Computed values

[PBEsol] FeScO3 [R-3c] (remark: doubtful: the cell is unstable against strain in DFT): elastic constant C11 = 181.8 GPa, elastic constant C12 = 458.1 GPa, elastic constant C13 = 158.6 GPa, elastic constant C33 = 245.7 GPa, elastic constant C44 = 84.02 GPa
[PET-OMat-S (machine-learned potential)] VAgBaRbSe4 [I-4]: elastic constant C11 = 43.63 GPa, elastic constant C12 = 19.83 GPa, elastic constant C13 = 15.66 GPa, elastic constant C33 = 42.40 GPa, elastic constant C44 = 2.82 GPa
[PBEsol] Ir2LaCa [Fm-3m] (remark: doubtful: the cell is unstable against strain in DFT): elastic constant C11 = 92.73 GPa, elastic constant C12 = 114.4 GPa, elastic constant C44 = 42.04 GPa
[PBEsol] Al2AgKS4 [I-42m]: elastic constant C11 = 61.11 GPa, elastic constant C12 = 52.19 GPa, elastic constant C13 = 43.65 GPa, elastic constant C33 = 94.19 GPa, elastic constant C44 = -0.60 GPa, highest zone-centre vibration of the computed cell = 464.8 cm⁻¹
[PET-OMAD-S (machine-learned potential)] Sn7In [I-42m]: elastic constant C11 = 80.17 GPa, elastic constant C12 = 41.72 GPa, elastic constant C13 = 31.46 GPa, elastic constant C33 = 98.30 GPa, elastic constant C44 = 14.56 GPa
[SevenNet-l3i5 (machine-learned potential)] Rb2LiTeF [P4/mmm]: elastic constant C11 = 43.26 GPa, elastic constant C12 = 2.71 GPa, elastic constant C13 = 18.63 GPa, elastic constant C33 = 35.38 GPa, elastic constant C44 = 20.40 GPa
[PBEsol] Ge4SSeTe2 [R3m] (remark: doubtful: the cell is unstable against strain in DFT): elastic constant C11 = 49.61 GPa, elastic constant C12 = 69.25 GPa, elastic constant C13 = 7.32 GPa, elastic constant C33 = 38.99 GPa, elastic constant C44 = 12.62 GPa
[MACE-MPA-0 (machine-learned potential)] Nb2Ca3O8 [R-3m] (remark: doubtful: the cell is unstable against strain in DFT): elastic constant C11 = 114.5 GPa, elastic constant C12 = 65.60 GPa, elastic constant C13 = 70.42 GPa, elastic constant C33 = 228.9 GPa, elastic constant C44 = -90.03 GPa